Computed values

With DFT (r2SCAN), we obtain for a (001) film of Ta2W3 (about 8 Å thick ({100} on the underlying cubic axes), with Nb for the outermost W) a density of states N(E) averaged over approximately E<sub>F</sub> ± 0.2 eV of 1.082 states/eV per atom.
Calculations on HfZr<sub>3</sub>Sn<sub>2</sub>S<sub>4</sub>Se<sub>8</sub> (space group Cm) with MACE-MPA-0+D3(BJ) (machine-learned potential) yield a B<sub>0</sub> of 30 GPa.
Calculations on TiAg<sub>2</sub> (space group P4/nmm) with DFT (r2SCAN) yield an a-axis length of 2.871 Å, a c of 12.54 Å, a mass per unit volume of 8.471 g/cc, a mean nearest-neighbor separation of 2.844 Å and a mean bond length at the Ag site for 12-fold coordination of 2.912 Å.
Calculations on Mg<sub>3</sub>La<sub>3</sub>IrPd<sub>2</sub>(10-10) (space group P-62m) (slab thickness = 13.0 Å) with PET-OMat-S (machine-learned potential) yield a specific surface energy of 0.81 J/m2.
Calculations on ScZrZn<sub>2</sub>(110) (space group P4/mmm) (slab thickness = 6.9 Å) with HSEsol+SOC yield a WF of 3.95 eV.
With SevenNet-0+D3(BJ) (machine-learned potential), we obtain for BaCdOS (space group P63mc) an average volume per atom of 24.2 Å^3/atom.
With DFT (PBEsol), we obtain for Cd<sub>6</sub>Sn<sub>2</sub>S<sub>4</sub>Te<sub>3</sub>Se (space group Fmm2) a density of states N(E) averaged over approximately E<sub>F</sub> ± 0.4 eV of 0.164 states/eV per atom.
With HISS, we obtain for a K-for-Li substitution (KLi) in a sheet of Li₂PdI₆ (sublattice concentration 1/8) a theoretical largest gap near E<sub>F</sub> of 1.685 eV and a theoretical energy of the lowest unoccupied state relative to the highest occupied state of 1.685 eV.
With DSH, we obtain for a Sn<sub>S</sub> center (site 1 of 3) in wurtzite-stannite Cu<sub>2</sub>HgSiS<sub>4</sub> (substituted fraction x = 1/16) a theoretical largest gap near E<sub>F</sub> of 1.274 eV and a theoretical energy of the lowest unoccupied state relative to the highest occupied state of 1.274 eV.
With DFT (PBEsol), we obtain for Cs<sub>2</sub>VF<sub>4</sub>(100) (space group I4/mmm) (slab thickness = 10.6 Å) (remark: not the ground state) a WF of 1.33 eV.
With HISS, we obtain for Pd<sub>3</sub>Te<sub>2</sub>(0001) (space group R32) (slab thickness = 10.6 Å) a WF of 5.34 eV.
Calculations on an Ag<sub>Au</sub> center (8-fold site) in Ba<sub>3</sub>LaAu<sub>4</sub> (space group P4/mmm) (substituted fraction x = 1/16) with r2SCAN+SOC yield a density of states N(E) averaged over approximately E<sub>F</sub> ± 0.4 eV of 0.720 states/eV per atom.
With mBEEF, we obtain for MoCoGa (space group F-43m) (remark: doubtful: the gap is so narrow that the bands may be crossed or inverted) a theoretical E<sub>g</sub>^dir of 0.059 eV.
With rVV10, we obtain for a sheet of Cu2SnCl6 (space group R3) (4 layers) a theoretical E<sub>g</sub>^dir of 0.268 eV.
Calculations on BaMgPt<sub>2</sub>In (space group I-4m2) with DFT (PBEsol) yield a density of states N(E) averaged over approximately E<sub>F</sub> ± 0.4 eV of 0.470 states/eV per atom.
Calculations on MnAu<sub>2</sub>Ag<sub>6</sub>(100) (space group C2/m) (slab thickness = 11.7 Å) with r2SCAN+rVV10 yield a net spin moment of 0.48 Bohr magnetons per atom.
Calculations on Y<sub>3</sub>Sb<sub>2</sub>S(10-10) (space group P-3m1) (slab thickness = 7.2 Å) with DFT (r2SCAN) yield a WF of 3.23 eV.
With HSEsol+SOC, we obtain for the (100) surface of BaAl2S4 (space group I422) (3.8 Å film) a conduction band minimum below the vacuum level of 2.55 eV.
Calculations on SrPbSe<sub>2</sub> (space group P4/mmm) with vdW-DF3-opt2 (remark: doubtful: it includes the strain energy of another functional's geometry) yield an E<sub>form</sub> of -1.37 eV atom⁻¹.
Calculations on a Si<sub>Ge</sub> center in β-MoGe<sub>2</sub> (substituted fraction x = 1/18) with hybrid DFT (HSE06) yield a substitutional energy of -0.44 eV.
With PBEsol+D3(BJ)-ATM, we obtain for the (11-20) surface of UCu2P2 (space group P-3m1) (7.7 Å film) (remark: doubtful: it includes the strain energy of another functional's geometry) a specific surface energy of 1.95 J/m2.
Calculations on the (100) surface of Cd2Zn3S4Se (space group Imm2) (5.9 Å film) with DFT (r2SCAN) yield a specific surface energy of 0.50 J/m2.
With r2SCAN+SOC, we obtain for In<sub>3</sub>Ga<sub>2</sub>Sn<sub>2</sub>(100) (space group C2/m) (slab thickness = 10.2 Å) a specific surface energy of 0.43 J/m2.
Calculations on MgCdZn2Te4 (space group Pm) with SevenNet-l3i5 (machine-learned potential) yield an isotropic shear modulus μ (Hill approximation) of 14.52 GPa, a VRH Young's modulus of 38.70 GPa and a Poisson's ratio ν<sub>H</sub> in the Hill approximation of 0.333.